Calculations on a free-standing (001) film of 6 cation layers cut from anatase (I41/amd) TiO2 (2×2 cell, with 3 H2O taken up on each face per 57 Å² cell) with r²SCAN+rVV10 (remark: not checked against measurements) yield an average Bader charge per cation in cation layer 1 from each surface, both sides averaged of 2.34 e, an average Bader charge per cation in cation layer 2 from each surface, both sides averaged of 2.36 e and an average Bader charge per cation in cation layer 3 from each surface, both sides averaged of 2.36 e.